NaOH (sodium hydroxide) (Cmc2_1) / r²SCAN+rVV10 / calculated density 2.31 g/cm³ / energy relative to competing phases -142 meV/atom; vs observed: NaOH (Cmcm): density = 2.03 g/cm³
intermetallic Y2Ni2In (Cmmm) / r2SCAN meta-GGA / calculated density 6.70 g/cm³ / energy relative to competing phases -37 meV/atom / E_coh 4.53 eV per atom / N(E_F) 0.53 per eV per atom
PON (phosphorus oxynitride) (I-4m2) / r2SCAN meta-GGA / calculated density 2.50 g/cm³ / energy relative to competing phases 24 meV/atom / E_coh 4.93 eV per atom
scandium platinum fluoride Sc6Pt8F3 (Pm-3m) / r²SCAN+rVV10 / calculated density 4.29 g/cm³ / E_coh 5.37 eV per atom / N(E_F) 0.84 per eV per atom